Task: estimate the HSE06-D3(BJ)//r2SCAN+rVV10 result for the reaction O-H* + Ru(EtCp)2 → O-Ru(EtCp)* + EtCpH (Ru(EtCp)2 = bis(ethylcyclopentadienyl)ruthenium) at a full inhibitor layer of aniline (bound by aniline + OH* → C6H6N* + H2O; 4.3 per nm²), less one molecule per cell, on OH-terminated amorphous InGaZnO$_4$ (6.9 OH nm⁻²) (surface cell area 1.16 nm²) (remark: not checked against measurements; a spectator ligand has slipped on or left its metal; from a constrained structure, not a true saddle; one patch of a glass that a learned potential made; the slab has a lower form).
Answer: E$_{TS}$ relative to the separated reactants 3.00 eV and ΔE$_{TS}$ = E$_{TS}$(with inhibitor) − E$_{TS}$(without inhibitor), best site on each surface 2.28 eV